[r2SCAN+rVV10] initially bare tetragonal SrTiO3(001), SrO-ended, after replacing 0.8 O per nm² by S, surface area of 1.21 nm² per cell (remark: from a provisional projection): average Ti-O back-bond ICOHP before surface modification (bonds that stay intact, surface Ti that receives 1 added S) = -4.44 eV, avg. ICOHP (Ti–O back bonds, intact), after modification, surface Ti bound to 1 added S = -4.98 eV
[r2SCAN+rVV10] initially bare α-Al2O3(1-102), after adsorbing 0.8 HF per nm², 1.22 nm² cell (remark: from a provisional projection): average Al-O back-bond ICOHP before surface modification (bonds that stay intact, surface Al that receives 1 added F) = -5.00 eV, avg. ICOHP (Al–O back bonds, intact), after modification, surface Al bound to 1 added F = -3.98 eV